Formula  Space group  Method  Volume [Å³/atom]
TlAgPuCl6  P-31c  r2SCAN+rVV10  30.6
orthorhombic SZnZr₃  Cmcm  r2SCAN  19.7